| formula | space group | case | functional | result |
|---|---|---|---|---|
| tetragonal ZrTi2Mn | P4/mmm, no. 123 | (110)-oriented surface, film thickness 8.5 Å | LDA | D(E) averaged from about 0.2 eV below to about 0.2 eV above EF 1.232 states/eV per atom |
| Ag8Sb | I4/mmm | (100) surface, 8.7 Å film | MACE-MPA-0 (machine-learned potential) | surface energy 0.78 J/m2 |
| triclinic ScSbSe2Te | P1, no. 1 | Cl-on-Te substitution (next to 2 Sb and 1 Sc), on 1 of 6 sublattice sites | PET-OMat-S+D3(BJ) (machine-learned potential) | substitution energy -0.81 eV |
| orthorhombic Ac2FeN3 | Immm, no. 71 | O-on-N substitution (next to 2 Fe), on 1 of 18 sublattice sites | HSE06 | calculated largest Eg near the Fermi energy 0.691 eV; calculated energy gap between occupied and unoccupied states 0.000 eV |